First-principles data

Compound & Symmetry & System & Functional & Remark & Result \\
\hline
α-cristobalite SiO2(101) slab bearing 4.9 single silanols (≡Si-OH) per square nanometer of surface & - & band of the symmetric N-H stretch of NH2 bonded to Hf (one mode per cell) at the reacting site after the step O-HfCl3* + NH3 → O-HfCl2(NH2)* + HCl (earlier: HfCl4 binds at O-H and loses Cl as HCl), cell area 1.6 nm² & rev-vdW-DF2 & such values missed their lab check in r2SCAN+rVV10; the product may have lower forms & harmonic frequency 3375 cm-1 \\
I-atom loss on electron ionization of gaseous IrOI (products: IrO⁺ + I + 2 e⁻) & - & - & PBE0-D3(BJ)//ωB97X-D3(BJ) & not checked against measurements; a ground state's spin is unsure & 0 K thermochemical threshold energy 12.09 eV \\
GaN:Zn,Zr (16.7 and 16.7 cat%, respectively), layered hexagonal structure with the layers fixed flat & - & no applied stress, one SQS realization with cell contents Ga32Zn8Zr8N48 & r²SCAN+rVV10 & - & cell volume normalized per cation site 23.47 Å³; ratio of lattice constants c/a 1.386 \\
surface reaction SiFI* → SiF* + I* on the Si-terminated PtSi(011) surface (axes b < a < c) & - & - & harmonic transition-state theory on r²SCAN+rVV10//rev-vdW-DF2 & the same calculation in rev-vdW-DF2 missed its lab check on barriers & log10 of the forward rate constant in s⁻¹ at 200 °C 11.9; log10 of the forward rate constant in s⁻¹ at 300 °C 12.0; log10 of the forward rate constant in s⁻¹ at 400 °C 12.1; log10 of the site-normalized backward rate constant in s⁻¹ at unit coverages, 300 °C 7.1 \\
amorphous Al2O3 with 7.2 OH/nm² & - & reaction O-H* + Ru(EtCp)2 → O-Ru(EtCp)* + EtCpH (Ru(EtCp)2 = bis(ethylcyclopentadienyl)ruthenium) at a full inhibitor layer of (dimethylamino)trimethylsilane (bound by SiMe3(NMe2) + H* → SiC3H9* + C2H7N; 2.7 per nm²), less one molecule per cell,, lateral cell area 1.11 nm², under 10 Pa of gas & transition-state theory on r²SCAN+rVV10 & not checked against measurements; an unconfirmed saddle; one patch of a glass that a learned potential made; the slab has a lower form; with estimated vibrations & Arrhenius activation energy Ea with the adsorbed state as initial state, T = 250 °C 2.78 eV; log10 of the forward prefactor in s⁻¹ at 250 °C, with the adsorbed state as the initial state 11.9; common logarithm of the forward reaction rate coefficient (per second, from the adsorbed state) at 250 °C -14.9; common logarithm of the rate coefficient for the reverse process (per second) at 250 °C 1.4; log10 of the reaction probability per surface collision at 250 °C -25.3 \\
amorphous Ta2O5 with 4.7 OH/nm² & - & reaction [C4H9S]* + Ru(EtCp)2 → EtCp* + [C4H9S]Ru(EtCp) (Ru(EtCp)2 = bis(ethylcyclopentadienyl)ruthenium) at a full inhibitor layer of butanethiol (bound by BuSH + OH* → C4H9S* + H2O; 3.1 per nm²), lateral cell area 1.27 nm², under 10 Pa of gas & transition-state theory on optB88-vdW//r²SCAN+rVV10 & not checked against measurements; from a constrained structure, not a true saddle; one patch of a glass that a learned potential made; the separated products may be too high; the slab has a lower form; with estimated vibrations & log10(net TOF / s⁻¹) at 150 °C, without competing reactions -25.1; log10(net TOF / s⁻¹) at 250 °C, without competing reactions -20.8; log10(net TOF / s⁻¹) at 350 °C, without competing reactions -17.8 \\
hydrogen-covered Si(001)-(2×1) surface, apart from the reaction site, with one carbon atom directly underneath that site & - & reaction Cl* + H* → HCl(g) (recombinative desorption) at the two atoms of one dimer (Si-Cl and Si-H), 2.36 nm² surface cell & HSE06-D3(BJ)//r²SCAN+rVV10 with a ωB97M-V cluster correction & not checked against measurements & reaction energy with products at infinite separation 3.24 eV; ΔE(ads. products), pre-desorption reaction energy 3.01 eV; energy needed to release the adsorbed product into the gas phase 0.23 eV \\
Si2N2O & Cmc21 & Cr on Si's site, in its lowest form at each charge & DFT-HSE06 & the supercell may bias an open shell's anisotropy; not checked against measurements & ∂E^f/∂ε_biax, (001) plane, tensile ε > 0, q = -1, EF = VBM -182 meV/%; dE_f/dε (uniaxial stress ∥ [100], tensile ε > 0, q = -1, EF = E_VBM) -104 meV/% \\
gaseous ZrCl4(OMe2)⁻ & - & doublet, anion of: tetrachloro(dimethyl ether)zirconium & ωB97X-D3(BJ) & - & highest Hirshfeld spin population among the chlorine atoms 0.06; Hirshfeld spin population on the dimethyl ether ligand 0.04 \\
the gas-phase reaction Zr(NMe2)4(OH2) → Zr(NMe2)4 + H2O & - & - & PBE0-D3(BJ) & not checked against measurements & bond strength as the dissociation enthalpy at T = 298 K 28.0 kJ mol⁻¹; reaction entropy at 298 K and 1 bar 141 J/(mol K) \\
an isolated pair of neutral B and Xe atoms & - & lowest electronic state found, classical scattering by the repulsive part of the potential, by centre-of-mass energy & scalar-relativistic r²SCAN & not checked against measurements & cross section for momentum transfer at an energy of 100 eV 3.10 Å²; cross section for momentum transfer at an energy of 300 eV 1.64 Å²; cross section for momentum transfer at an energy of 1000 eV 0.736 Å²; cross section for momentum transfer at an energy of 3000 eV 0.306 Å² \\
MgSiO3 in non-crystalline form & - & one H2 molecule, saddle-point configuration at one model cell's migration bottleneck, inside a ring containing 1 Mg, 4 Si and 5 O, centre 1.74 Å from the nearest atom of the guest-free glass, minimum guest–host distance 2.10 Å (H–O) & r²SCAN+rVV10 & a learned potential made the glass & total Bader charge of the molecule -0.03 e; intramolecular bond distance 0.736 Å; displacement of the most displaced atom of the amorphous host 0.49 Å; strain energy E_strain of the host glass 0.46 eV \\
t-ZrO2:Ca (P42/nmc) with 6.25% Ca on the cation sublattice and 3.12% charge-compensating V_O on the O sublattice & - & no applied stress, one SQS realization with cell contents Zr30Ca2O62 & r²SCAN+rVV10 & this method missed its lab check; the cell is held, and may deform if free; functionals disagree widely & ⟨ε^S⟩, static relative permittivity 43.2; lowest principal static dielectric constant at constant strain 24.1; intermediate principal static dielectric constant at constant strain 47.8; highest principal static relative permittivity at constant strain 57.5 \\
the reaction SiH3SiHSiH3* → SiH3SiH* + SiH3* on Si-terminated C54-TiSi2(111) & - & - & optB88-vdW//rev-vdW-DF2 & not checked against measurements & reaction energy at infinite separation of the adsorbed species -0.05 eV \\
clean (0001) surface of ruthenium in comparison with amorphous SiO2 bearing 4.1 OH per square nanometer & - & initial uptake of (2,4-dimethylpentadienyl)(ethylcyclopentadienyl)ruthenium after the inhibitor butanal (100 Pa; a full layer wherever it stays), precursor partial pressure 10 Pa & transition-state theory on rev-vdW-DF2//r²SCAN+rVV10 (no better than guessing on published processes) & this method missed its lab check on sticking probabilities; first steps on ideal surfaces, not a film's selectivity; one patch of a glass that a learned potential made; the slab has a lower form; this approach missed its lab check on selectivity; uptake on Ru(0001) may be too high; uptake on SiO2 is rough & log10(R_Ru(0001)/R_SiO2) for uptake at 250 °C -3.7; log10(R_Ru(0001)/R_SiO2) for uptake at 350 °C -4.1 \\
Si–N bond cleavage by HF together with H3O⁺ in the silicon nitride cluster model Si(NH2)(OH)2-NH2 in aqueous solution & - & 1 M pre-complexed etchant, +3 explicit H2O, associative route & r²SCAN-D4/SMD//B3LYP-D4 & this method missed its lab check & Gibbs free energy of the third intermediate (adduct) relative to the separated reactants at 25 °C -103.0 kJ mol⁻¹; Gibbs free energy change at 25 °C on going from the separated reactants to transition state 4 (breaking of the Si-O bond) -89.6 kJ mol⁻¹; free energy of the adduct INT4 relative to the isolated reactants at 25 °C -117.6 kJ mol⁻¹; Gibbs energy of the fifth transition state relative to the separated reactants (Si-N breaks and H transfer, 25 °C) -67.1 kJ/mol; relative Gibbs energy of the post-reaction complex (25 °C, separated reactants as zero) -155.6 kJ mol⁻¹ \\
reaction Mo(CO)6(g) + Si2Cl6(g) + 3 H2(g) → MoSi2(s) + 6 CO(g) + 6 HCl(g) & - & - & r²SCAN+rVV10//rev-vdW-DF2 & this method missed its lab check, putting depositions too far uphill & ΔE_elec of reaction 8.34 eV; free energy of reaction, ΔGr, at 200 °C and a partial pressure of 1 bar for each gas 3.17 eV; free energy of reaction, ΔGr, at 300 °C and a partial pressure of 1 bar for each gas 2.17 eV; free energy of reaction, ΔGr, at 400 °C and a partial pressure of 1 bar for each gas 1.18 eV \\
interstitial O in amorphous In-Ga-Zn oxide (In:Ga:Zn = 3:2:1) & - & at a site where it rests at charge 0 as a peroxide ion, with O bonded to In at 2.14 Å, In at 2.14 Å, and O bonded to Zn at 1.96 Å, In at 2.24 Å, Zn at 2.30 Å & DD-PBE0 & a learned potential made the glass; not checked against measurements, and a related check on crystals missed; a single hole may be bound too weakly; one site in one model & (0/−) defect level below the bottom of the conduction band 1.37 eV; (−/2−) defect level below the bottom of the conduction band 1.50 eV; (0/−) defect level above the top of the valence band 1.91 eV; (−/2−) defect level above the top of the valence band 1.78 eV \\
gaseous NH3⁺ & - & doublet, cation of: ammonia & ωB97X-D3(BJ) & - & centre-to-ligand N–H distance 1.025 Å; angle between two N–H bonds 120 deg \\
elementary step N2H4* + Cl* → NH2NH* + HCl* on W(110) & - & - & harmonic transition-state theory on rev-vdW-DF2 & this method missed its lab check on barriers & log10(kf/s⁻¹) at 200 °C, per site at unit coverages -1.5; log10(kf/s⁻¹) at 300 °C, per site at unit coverages 1.1; log10(kf/s⁻¹) at 400 °C, per site at unit coverages 2.9; log10 of the site-normalized backward rate constant in s⁻¹ at unit coverages, 300 °C 8.0 \\
monoclinic InGaZnO4 (indium gallium zinc oxide) & #10 & (N_O–F_O) defect complex, Ga and Zn ordered in rows, charge 0, on the O site with 2 Ga at 1.88 to 2.15 Å and 2 Zn at 1.97 Å and the O site with 2 Ga at 1.89 to 1.90 Å and 2 Zn at 1.99 to 2.34 Å, atom: Ga with 1 N at 1.90 Å and 4 O at 1.90 to 2.32 Å, 1.9 Å from the defect & r²SCAN ΔSCF & such values missed their lab check, which had only other elements & Ga 2p binding energy shift with respect to the pristine bulk -0.41 eV; Ga 2p BE shift due to initial-state effects, relative to the perfect lattice -0.26 eV; final-state contribution to the Ga 2p core-level shift relative to the perfect crystal -0.15 eV \\
oxygen vacancy near the Si4O5N2/Si(001) interface & - & layer: amorphous Si4O5N2, distance from interface 1: 4.3 Å, bonded atoms: 2 Si & DFT-HSE06 & one site in one model & total spin magnetization in charge state 0 0.00 μB; nearest Si–Si spacing across the vacancy for q = 0 2.48 Å \\
clean Pt(111) surface & - & Cl atom (in Cl3Hf; bonded to Hf; one of 2 alike) of the adsorbed product of the step HfCl4 → HfCl3* + Cl*, adsorption density 0.94 nm⁻² & r²SCAN ΔSCF on r²SCAN+rVV10 geometries & its lab check passed, but had no case like this; the program warned about the relaxation's electronic state; the product may have lower forms & Cl 2p3/2 BE (vs. EF, one-point calibration to experiment) 197.93 eV \\
the reaction CH3CH2I* → CH2CH2I* + H* on Ir(111) & - & - & RPBE//rev-vdW-DF2 & not checked against measurements & reaction energy at infinite separation of the adsorbed species 0.10 eV \\